Simulation summary

Crystal; Functional; E − E_initial [eV]
Si: silicon with 1 Ni, 1 P and 2 H added, and 2 Si removed, structure ef130d; PBEsol; -0.35
HfO2: polar orthorhombic HfO2 with 1 N, 1 Zr and 1 H added, and 1 Hf and 1 O removed, structure 0af1cb; PBEsol; 0.01